Simulation summary

DFT (r2SCAN) predicts that HgRb2Se2 in Ibam, no. 72 has a volume of 35.9 Å³/atom.

DFT (PBE) gives DyIr2BeSi in P4/nmm a volume of 15.8 Å³/atom.